First-principles data

compound	space group	case	method	remark	result
VZn3Ga3	#166	-	r2SCAN+SOC	-	density of states within about 0.4 eV of the Fermi level 0.268 states/eV per atom
Hf6C3N2O	#2	neutral N-on-C antisite defect (NC) (site 1 of 2), pure-element reservoirs, 36-atom supercell	HSE06	doubtful: it includes the strain energy of another functional's geometry	formation energy -1.02 eV
Ti2CrCN2	Immm	-	r²SCAN	-	net magnetic moment 0.40 μB per atom
V2WFe(110)	#225	10.4-Å-thick slab	r2SCAN+rVV10	doubtful	net magnetic moment 0.17 μB per atom
NaInSeTe	#9	substitutional Sb impurity at the Te site (SbTe), 1 out of 8	PBEsol	-	net spin moment of the cell 1 μB; largest spin moment on one atom 0.320 μB
ScNi5	#191	-	WC	-	density of states within about 0.4 eV of the Fermi level 1.180 states/eV per atom; spin polarisation near the Fermi level -20.62 %; largest spin moment on one atom 0.325 μB
Mg3ZnAg2F10	#8	-	PET-MAD-S 1.6 (machine-learned potential)	-	volume 12.4 Å³ per atom
Sr3Si5	P31m	neutral Si vacancy (8-fold site), 48-atom cell, Si-rich	PET-OMAD-S (machine-learned potential)	-	formation energy 0.65 eV
VZn8	#139	-	r2SCAN+rVV10	-	density of states within about 0.4 eV of the Fermi level 0.385 states/eV per atom; spin polarisation near the Fermi level 17.09 %; largest spin moment on one atom 1.852 μB
ScBiSe	#129	-	r²SCAN	-	lattice constant a 3.888 Å; lattice constant c 10.20 Å; density 7.176 g/cm³; mean distance to the nearest neighbour 2.831 Å; shortest distance between two atoms 2.701 Å
Pt2ZnGe2	-	(11-20) film, about 9 Å thick (on the ordered crystal's own axes), with Ni for the outermost Pt	HSE06	-	work function 4.41 eV
Zr2Ni3CuGa2(11-20)	#156	8.2-Å-thick slab	r²SCAN	-	density of states within about 0.2 eV of the Fermi level 0.651 states/eV per atom